Computed values

Zn_Si in quartz (SiO2) [P3221] was studied in DFT-r2SCAN, where its d_min(Zn–O), q = -1 equals 1.82 Å, its off-centre displacement of the Zn atom at charge -1 equals 0.13 Å, its d_min(Zn–O), q = -2 equals 1.91 Å and its off-centre displacement of the Zn atom at charge -2 equals 0.20 Å.
Within DFT-r2SCAN, interstitial Ca in amorphous SiO2 (charge state +2, averaged over cells) (remark: a learned potential made the glass) is found to have a Bader charge of Ca in the initial state of the migration of 1.72 e, a total spin moment at the initial state (IS) of the hop of 0 Bohr magnetons, a nearest-neighbour distance of Ca in the initial state of migration of 2.41 Å and a deformation energy of the glass, initial site of the hop of 1.40 eV.
Within DFT-r2SCAN, an O atom (bonded to 2 Ga and 2 Zn at 1.88 to 2.09 Å) in amorphous Ga-Zn oxide (Ga:Zn = 1:2) (defect-free, quenched sample 2) (remark: such values missed their lab check; a learned potential made the glass) is found to have a NQCC C_Q for ¹⁷O of -1.78 MHz and a η (EFG) of 0.67.
Random substitution of palladium by silicon in PdSi [Pnma] (defect-to-lattice-site ratio 6.2:100, corresponding to 12% of the palladium positions) was studied in LDA on PBEsol geometries (remark: a cell changed shape, which a film might not allow), where its g(E_F), electronic density of states per atom at the Fermi level equals 0.33 states/(eV atom).